First-principles data

When Ca3HfRh8 (P3m1) is calculated with MS-B86bl, the DOS within ~0.4 eV of EF is 0.774 states/eV per atom. We ran HSE06 on VMoAlGe₃ (Cm, No. 8) and found that its DOS within ~0.4 eV of EF is 0.346 states/eV per atom. When Ti₄CoNi₃Si₄ (Pm, No. 6) (-4.5% uniaxial deformation along [010]) is calculated with LDA, the DOS within ~0.4 eV of EF is 0.626 states/eV per atom. We ran PBEsol on Sc8Fe3RuPd4 (I4/mmm) (+1% uniaxial strain along [001]) and found that its DOS within ~0.4 eV of EF is 0.484 states/eV per atom, its E(ε) − E(0) is 0.859 meV/atom and its axial stress under uniaxial loading (tensile positive) is 1.601 GPa. We ran PBEsol on TaNb₂SiC₄ (P3m1, No. 156) (P3m1 site ordering, fraction of unlike pairs = 40%) and found that its DOS within ~0.4 eV of EF is 0.413 states/eV per atom. We ran HSE06 on Mg2Ni10As3P (C2) and found that its DOS within ~0.4 eV of EF is 0.384 states/eV per atom. When Hf3Zr6Ti3Fe2Se4 (P31m) (at 3 GPa) is calculated with HSE06, the DOS within ~0.4 eV of EF is 0.469 states/eV per atom. We ran PBEsol on SrLaO₄ (C2/m, No. 12) (C2/m site ordering, fraction of unlike pairs = 64%) and found that its DOS within ~0.4 eV of EF is 0.894 states/eV per atom and its total energy with respect to the Cm-ordered phase is -5.724 meV/atom. We ran r2SCAN on Co10NiPtAl4 (Imm2) (-1.5% uniaxial strain along [100]) (remark: doubtful: the cells may be in different spin or electronic states, so their differences needn't come from the stated change) and found that its DOS within ~0.4 eV of EF is 0.919 states/eV per atom, its spin polarization near the Fermi level is -67.68 % and its maximum local spin moment is 1.625 Bohr magnetons. We ran rev-vdW-DF2 on HfTi₂PdNi₃P₄ (Pm, No. 6) and found that its DOS within ~0.4 eV of EF is 0.381 states/eV per atom. We ran WC on WCu₃ (Pmmn, No. 59) (at the lattice parameters of TiCu₃) and found that its DOS within ~0.4 eV of EF is 0.750 states/eV per atom. We ran LDA on Ti₆MnCo (Cmmm, No. 65) and found that its DOS within ~0.4 eV of EF is 1.301 states/eV per atom. We ran PBEsol on CuSn₂Sb₃ (Cc, No. 9) and found that its DOS within ~0.4 eV of EF is 0.174 states/eV per atom. When BaPbTiNbO₆ (I4/mmm, No. 139) is calculated with r2SCAN, the DOS within ~0.4 eV of EF is 0.239 states/eV per atom. We ran HSE06 on Pd₅AuSn₃ (P6₃/mcm, No. 193) (under an applied pressure of 2.5 GPa) and found that its DOS within ~0.4 eV of EF is 0.248 states/eV per atom. When V₄S₅Se₂Te (P3m1, No. 156) is calculated with TASK, the DOS within ~0.4 eV of EF is 0.208 states/eV per atom, the spin polarization near the Fermi level is 44.89 % and the maximum local spin moment is 1.349 Bohr magnetons. We ran SG4 on LaCoSn₄ (Cmcm, No. 63) and found that its DOS within ~0.4 eV of EF is 0.596 states/eV per atom. We ran PBEsol on Ba₃NbFe₂S₉ (P3̄m1, No. 164) and found that its DOS within ~0.4 eV of EF is 0.557 states/eV per atom, its spin polarization near the Fermi level is -31.57 % and its maximum local spin moment is 2.650 Bohr magnetons. We ran MS-PBEl on Ti3O (R32) (at 6 GPa) and found that its DOS within ~0.4 eV of EF is 0.657 states/eV per atom. We ran PBEsol on Cu₂ZnGeSTe₃ (Amm2, No. 38) and found that its DOS within ~0.4 eV of EF is 0.344 states/eV per atom. When 1T-titanium diselenide (at 4 GPa, starting from the P3̄c1 structure) is calculated with r²SCAN+rVV10 (remark: doubtful), the DOS within ~0.4 eV of EF is 0.278 states/eV per atom. When W₇Co₆ (R3̄m, No. 166) (+2.4% (101̄0) biaxial strain) is calculated with HSE06, the DOS within ~0.4 eV of EF is 0.512 states/eV per atom. When RuFe₂AlC (P4/mmm, No. 123) (all spins aligned parallel) is calculated with LDA, the DOS within ~0.4 eV of EF is 0.964 states/eV per atom, the spin polarization near the Fermi level is -32.74 % and the maximum local spin moment is 0.633 Bohr magnetons. When Ti₂SiMoC₄ (P3m1, No. 156) (-1% (0001) biaxial strain) is calculated with PBEsol, the DOS within ~0.4 eV of EF is 0.378 states/eV per atom, the E(ε) − E(0) is 2.393 meV/atom and the mean in-plane normal stress in the tension-positive convention is -3.164 GPa. We ran PBEsol on BaVO₃ (P3̄m1, No. 164) and found that its DOS within ~0.4 eV of EF is 0.362 states/eV per atom. When CaAuGa (Pnma, No. 62) ([001], [100] shear strain component = +3.6%) is calculated with optPBE-vdW, the DOS within ~0.4 eV of EF is 0.501 states/eV per atom. When Al₃B₃Sb₄As₂ (P3m1, No. 156) is calculated with HSE06, the DOS within ~0.4 eV of EF is 0.036 states/eV per atom. When Zr3As4 (I-43d) is calculated with LDA, the DOS within ~0.4 eV of EF is 0.276 states/eV per atom. We ran r2SCAN on NbRh2 (P63/mmc) and found that its DOS within ~0.4 eV of EF is 1.134 states/eV per atom. We ran PBEsol on In₇NAs₃Sb₃ (R3m, No. 160) and found that its DOS within ~0.4 eV of EF is 0.126 states/eV per atom. We ran r2SCAN on NbNi₆Ge₆ (P6/mmm, No. 191) and found that its DOS within ~0.4 eV of EF is 0.607 states/eV per atom, its Hill shear modulus is 83.12 GPa, its Hill-averaged Young's modulus is 215.5 GPa, its elastic stiffness constant C11 is 262.0 GPa, its elastic stiffness constant C12 is 113.7 GPa and its elastic stiffness constant C13 is 116.6 GPa. When Zr₂₇O₄₉ (P3m1, No. 156) (+0.8% (112̄0) biaxial strain) is calculated with PBEsol (remark: doubtful: this method may have relaxed the cell to another structure than the given one), the DOS within ~0.4 eV of EF is 0.177 states/eV per atom.